Simulation summary

Formula; Space group; System; Functional; Remark; Result
FeS₆Ti₃; P-31c; neutral missing Ti atom (site 2 of 2), 40-atom cell; r2SCAN meta-GGA; -; "density of states within about 0.4 eV of the Fermi energy 0.438 states/eV per atom; spin polarization around the Fermi energy -46.22 %; cell spin magnetic moment 15.83 Bohr magnetons; maximum spin magnetic moment on a single atom 3.648 Bohr magnetons"
CuGaZr₄; I422; -; DFT (PBEsol); -; density of states within about 0.4 eV of the Fermi energy 1.054 states/eV per atom
NTaTi₂Zr; P4/mmm; -; DFT (PBEsol); -; density of states within about 0.4 eV of the Fermi energy 0.774 states/eV per atom
MoRuTaV; P4mm; -; SOGGA; -; density of states within about 0.4 eV of the Fermi energy 0.623 states/eV per atom
AuSn₃Sr₂Zn₄; P-4m2; neutral missing Sn atom (4-fold site), 30-atom cell; DFT-LDA; -; density of states within about 0.4 eV of the Fermi energy 0.377 states/eV per atom
hexagonal GePd₂; P-62m; -; r2SCAN meta-GGA; -; density of states within about 0.4 eV of the Fermi energy 0.242 states/eV per atom
GaRhZn₂; P4/mmm; Ag-for-Rh substitution, 1 in 8; r²SCAN+SOC; -; density of states within about 0.4 eV of the Fermi energy 0.320 states/eV per atom
Sn3Ge5; Pmm2; Bi substituting for Sn (site 1 of 3), 1 in 12; r2SCAN meta-GGA; -; density of states within about 0.4 eV of the Fermi energy 0.168 states/eV per atom
AlGeSc; P4/nmm; Ta-for-Sc substitution, 1 in 8; DFT-LDA; -; density of states within about 0.4 eV of the Fermi energy 0.469 states/eV per atom
CaCu₂Ga₃; P6/mmm; neutral missing Ca atom, 36-atom cell; HSE06 hybrid DFT; -; density of states within about 0.4 eV of the Fermi energy 0.252 states/eV per atom
Cu₆LaSi₂; P4/mmm; Sb-for-Si substitution, 25% Sb; OFR2; -; density of states within about 0.4 eV of the Fermi energy 0.365 states/eV per atom
Co2AlSi2; P-3m1; -; DFT-LDA; -; density of states within about 0.4 eV of the Fermi energy 0.315 states/eV per atom
Au₆CaGe₂; P4/mmm; -; DFT (PBEsol); -; density of states within about 0.4 eV of the Fermi energy 0.312 states/eV per atom
AuBa₆Pd₂Rh; R3; neutral missing Pd atom (next to 6 Ba and 1 Rh), 30-atom cell; r2SCAN meta-GGA; -; density of states within about 0.4 eV of the Fermi energy 0.622 states/eV per atom
NbRhCo2; P4/mmm; Cu substituting for Rh, 1 in 8; DFT-LDA; doubtful: the cells may differ in a second way, such as a distortion that only some of them made, so their differences needn't come from the stated change; density of states within about 0.4 eV of the Fermi energy 0.963 states/eV per atom
MgCu3S2Te2; C2; -; DFT (PBEsol); -; density of states within about 0.4 eV of the Fermi energy 0.506 states/eV per atom
Ag₃Li₃Zn; Amm2; -; r2SCAN meta-GGA; -; "density of states within about 0.4 eV of the Fermi energy 0.285 states/eV per atom; energy of mixing ΔE_mix (reference states: Li₄Ag₃ and Zn₄Ag₃, both in space group I4/mmm) -45.10 meV per atom"
V11Ir; C2/m; -; r2SCAN meta-GGA; -; density of states within about 0.4 eV of the Fermi energy 1.208 states/eV per atom
Ba₃BiO₉Sn₂; P-3m1; neutral Bi on the Sn site, 30-atom cell; r2SCAN meta-GGA; -; density of states within about 0.4 eV of the Fermi energy 0.081 states/eV per atom
Mo₂NbW₅; I4/mmm; Sc-for-Nb substitution, 1 in 4; HSE06 hybrid DFT; -; density of states within about 0.4 eV of the Fermi energy 0.348 states/eV per atom
L12 NbRu₃; -; Pd-for-Nb substitution, 1 in 8; AM05; -; density of states within about 0.4 eV of the Fermi energy 1.124 states/eV per atom
LaYGa2; P4/mmm; neutral Y-on-Ga antisite, 32-atom cell; SOGGA11; -; density of states within about 0.4 eV of the Fermi energy 0.734 states/eV per atom
AlMo₅Nb₆; C2/m; neutral missing Mo atom (site 3 of 3), 24-atom cell; DFT (PBEsol); -; density of states within about 0.4 eV of the Fermi energy 0.725 states/eV per atom
TiMn2Sb; Fm-3m; -; SOGGA; -; "density of states within about 0.4 eV of the Fermi energy 0.817 states/eV per atom; spin polarization around the Fermi energy -49.59 %; maximum spin magnetic moment on a single atom 0.606 Bohr magnetons"